Formula & Space group & System & Functional & Result & lab value \\
\hline
LaMgPt & P-62m & - & r2SCAN, from the optical spectrum & ω_p,intra 3.30 eV & - \\
AlVWO6 & Cmmm & - & r2SCAN+U & calculated density 6.51 g cm⁻³; energy relative to competing phases 14 meV per atom & - \\
La3AlTe6 & Cmc21 & (110) surface & r2SCAN & ionisation energy 4.6 eV & - \\
clinopyroxene CaMgSi2O6 & - & - & r2SCAN & calculated density 3.27 g cm⁻³; energy relative to competing phases -16 meV per atom; cohesive energy E_c 6.21 eV/atom & density = 3.31 g/cm³ (diopside, single crystal, 298 K) \\
Li6Cd5SnSb4 & I-4 & - & r2SCAN & net magnetic moment μ 0.0 μ_B/atom & - \\
double perovskite Cs2AgInF6 & Fm-3m & - & HSE06 & calculated E_gap 4.1 eV & - \\
Sc6Zr2N7 & Fm-3m & - & r2SCAN & net magnetic moment μ 0.0 μ_B/atom & - \\
Rb3Au3Zn4 & P-3m1 & - & LDA & calculated density 6.74 g cm⁻³; energy relative to competing phases 41 meV per atom; D(E_F) 0.30 per eV per atom & - \\